We ran r2SCAN on the 193Ir Mössbauer spectrum of Na3Ir(NO2)6 (R-3m) and found that its Ir isomer shift δ (vs. Ir metal) is -0.83 mm/s.
We ran r2SCAN on Sb2Sc6Zn (P-62m) and found that its absorption cross section per particle volume (C_abs/V) for a small sphere immersed in water, 400 to 700 nm is 18 μm²/μm³ and its absorption cross section per particle volume (C_abs/V) for a small sphere immersed in water, 700 to 1350 nm is 5.4 μm²/μm³.